crystal & system & functional & remark & isotropic C-13 hyperfine coupling of the atom with the most spin (charge state -3) [MHz] \\
\hline
Si vacancy near the SiO2/4H-SiC interface, with SiO2 on both polar faces & 5.8 Å into the 4H-SiC from interface 1, the Si face, (0001), of 4H-SiC against SiO2, at a site bonded to 4 C & hybrid DFT (HSE06) & one site in one model; this method missed its lab check & 150.6 \\